## Cu2PtFe(100) surface [I-4m2], 3.7 Å film
DFT (PBEsol) results
remark: doubtful
spin polarisation near the Fermi level: -56.31 %